1. RuCo2NiSi8 [P4/mmm], +3% biaxial strain in the (001) plane: DFT (r2SCAN) (remark: doubtful) energy relative to the unstrained cell 9.486 meV/atom
2. trigonal ordered MgSe0.5Te0.5 [P3m1], (0001) in-plane biaxial strain of -1%: DFT (LDA) energy relative to the unstrained cell 1.299 meV/atom, mean in-plane stress, positive in tension -0.706 GPa
3. rhombohedral In2Al3As3P2 [R3m], (0001) in-plane biaxial strain of +0.5%: SevenNet-l3i5 (machine-learned potential) energy relative to the unstrained cell 0.487 meV/atom, mean in-plane stress, positive in tension 0.629 GPa
4. trigonal Al6N5P [P31m], (0001) in-plane biaxial strain of -1.2%: DFT (r2SCAN) energy relative to the unstrained cell 4.574 meV/atom, mean in-plane stress, positive in tension -5.156 GPa